Simulation summary

We ran DFT (LDA) on Ag2CuPSe4 [C2] and found that its calculated bandgap is 0.1 eV. We ran hybrid DFT (HSE06) on a (101) film of Ti3RuZn2 (about 9 Å thick ({310} on the underlying cubic axes), with Nb for the outermost Ti) and found that its calculated bandgap is 0.0 eV. We ran mBEEF on Ba2Ca2Ag4Te3SF4 [I4mm] and found that its calculated bandgap is 1.7 eV. When the (100) surface of YScIn2N4 [I-4m2] (4.7 Å film) is calculated with hybrid DFT (HSE06), the calculated bandgap is 1.8 eV. When TiTaNi2Si2(010) [Amm2] (3.9 Å film) is calculated with DFT (PBEsol), the calculated bandgap is 0.0 eV. When a sheet of ZrS3 [P21/m] (2 layers) is calculated with DFT (PBEsol), the calculated bandgap is 0.9 eV. When bulk ZrS3 (monoclinic, P21/m) is measured, the optical gap is 2.17 eV (single crystal, optical transmission). When LiC2HO2(010) [P-1] (14.1 Å film) is calculated with HSE12, the calculated bandgap is 5.0 eV. We ran vdW-DF-C09 on a (100) film of ZrVSb (about 8 Å thick (on the ordered crystal's own axes)) and found that its calculated bandgap is 0.0 eV. When CdHg4S2Se3 [Imm2] is calculated with HISS, the calculated bandgap is 0.7 eV. When NaTmS2O8(010) [P2_1/m] (3.4 Å film) is calculated with hybrid DFT (HSE06), the calculated bandgap is 3.7 eV. We ran hybrid DFT (HSE06) on MnCo3Ga2(010) [Cmmm] (11.9 Å film) and found that its calculated bandgap is 0.0 eV. When ScSH(11-20) [P-6m2] (5.2 Å film) is calculated with hybrid DFT (HSE06), the calculated bandgap is 1.8 eV.